Within DFT-PBE, InGa5N6 in Cm is found to have a theoretical minimum vertical band gap of 1.089 eV.